Simulation summary

bare Mo(110) versus amorphous Si3N4 with 4.3 NH2 and 4.3 NH per nm², initial uptake of bis(acetylacetonato)dioxomolybdenum after the inhibitor bis(dimethylamino)dimethylsilane (100 Pa; a full layer wherever it stays), precursor at 10 Pa; transition-state theory on rev-vdW-DF2//r2SCAN+rVV10 (no better than guessing on published processes) (remark: this method missed its lab check on sticking probabilities; first steps on ideal surfaces, not a film's selectivity; one patch of a glass that a learned potential made; the slab has a lower form; this approach missed its lab check on selectivity; uptake on Mo(110) may be too high; uptake on Si3N4 may be too low); log10[uptake rate on Mo(110) / uptake rate on Si3N4] at 150 °C: -4.4; log10[uptake rate on Mo(110) / uptake rate on Si3N4] at 250 °C: -4.0; log10[uptake rate on Mo(110) / uptake rate on Si3N4] at 350 °C: -3.7